{"compound": "carbon substituting for oxygen together with added hydrogen near the amorphous HfO₂/amorphous In₃GaZn₂O₈ interface", "system": "6.4 Å into the amorphous In3GaZn2O8 from interface 2", "method": "r²SCAN", "remark": "one site in one model; a metastable level in HSE06; the glass itself may hold the carrier; the passivant doesn't stay bonded at the defect; includes a wider rearrangement of the stack; the same calculation in HSE06 missed its lab check", "defect level (+6/+5) above EV of a-In₃GaZn₂O₈ [eV]": 0.32}
{"compound": "N on O's site near the interface of amorphous Al2O3 on amorphous In3GaZn2O8", "system": "6.9 Å into the amorphous In3GaZn2O8 from interface 1", "method": "HISS", "remark": "one site in one model; includes a wider rearrangement of the stack; the same calculation in HSE06 missed its lab check", "defect level (+5/+3) above EV of a-In₃GaZn₂O₈ [eV]": 2.04}